crystal, space group, case, method, remark, result
monoclinic CoSb2, P21/c, "r2SCAN structure, axes b < a < c", PBEsol, -, "ρ·λ (constant-MFP model, with ρ taken as 3/Tr σ) 94.0 ×10⁻¹⁶ Ω m²"
CuTe2, "Pa-3, cubic", r²SCAN geometry, HSE06, -, ρλ at constant λ 19.4 ×10⁻¹⁶ Ω m²
CsCl-type RuAl, -, -, HSE06, "not checked against measurements; this method has a lower state, which isn't used", ρλ at constant λ 5.80 ×10⁻¹⁶ Ω m²
Cu2HgSnTe4, I-42m, r2SCAN structure, PBEsol, "without dispersion, so weakly bound layers or chains may lie too far apart; its Fermi surface is small, so slight doping could change this greatly; it has a gap, or nearly one, in some functional, so may be no metal", "ρλ along the a axis at constant λ 270 ×10⁻¹⁶ Ω m²; resistivity–mean free path product for transport along c, constant-λ approximation 289 ×10⁻¹⁶ Ω m²; ρ·λ (constant-MFP model, with ρ taken as 3/Tr σ) 276 ×10⁻¹⁶ Ω m²"
YPtIn, "P-62m, hexagonal", r²SCAN geometry, PBEsol, -, "ρλ along the a axis at constant λ 21.7 ×10⁻¹⁶ Ω m²; resistivity–mean free path product for transport along c, constant-λ approximation 9.53 ×10⁻¹⁶ Ω m²; ρ·λ (constant-MFP model, with ρ taken as 3/Tr σ) 15.2 ×10⁻¹⁶ Ω m²"
LaOs2, P63/mmc, r2SCAN structure, HSE06, -, "ρλ along the a axis at constant λ 12.5 ×10⁻¹⁶ Ω m²; resistivity–mean free path product for transport along c, constant-λ approximation 17.2 ×10⁻¹⁶ Ω m²; ρ·λ (constant-MFP model, with ρ taken as 3/Tr σ) 13.8 ×10⁻¹⁶ Ω m²"
B20 CoSi, "P213, cubic", -, TASK, not checked against measurements, ρλ at constant λ 114 ×10⁻¹⁶ Ω m²
HfOsP, "P-62m, hexagonal", r²SCAN geometry, LAK, -, "ρλ along the a axis at constant λ 30.0 ×10⁻¹⁶ Ω m²; resistivity–mean free path product for transport along c, constant-λ approximation 8.57 ×10⁻¹⁶ Ω m²; ρ·λ (constant-MFP model, with ρ taken as 3/Tr σ) 16.4 ×10⁻¹⁶ Ω m²"
NiPdGe, "P4/nmm, tetragonal", r²SCAN geometry, LAK, -, "ρλ along the a axis at constant λ 25.6 ×10⁻¹⁶ Ω m²; resistivity–mean free path product for transport along c, constant-λ approximation 30.1 ×10⁻¹⁶ Ω m²; ρ·λ (constant-MFP model, with ρ taken as 3/Tr σ) 26.9 ×10⁻¹⁶ Ω m²"
Rh2B, "Pnma, orthorhombic", "at the r2SCAN equilibrium geometry, lattice constants ordered b < a < c", r2SCAN+SOC, -, "ρλ along the a axis at constant λ 12.6 ×10⁻¹⁶ Ω m²; product of bulk resistivity and electron mean free path for current along b, with constant mean free path 11.3 ×10⁻¹⁶ Ω m²; resistivity–mean free path product for transport along c, constant-λ approximation 16.9 ×10⁻¹⁶ Ω m²; ρ·λ (constant-MFP model, with ρ taken as 3/Tr σ) 13.2 ×10⁻¹⁶ Ω m²"
LiPtGa2, "Fm-3m, cubic", -, PBEsol, not checked against measurements, ρλ at constant λ 11.0 ×10⁻¹⁶ Ω m²
Nb5Pd4As4, I4/m, r2SCAN structure, r2SCAN+SOC, -, "ρλ along the a axis at constant λ 29.0 ×10⁻¹⁶ Ω m²; resistivity–mean free path product for transport along c, constant-λ approximation 21.5 ×10⁻¹⁶ Ω m²; ρ·λ (constant-MFP model, with ρ taken as 3/Tr σ) 26.0 ×10⁻¹⁶ Ω m²"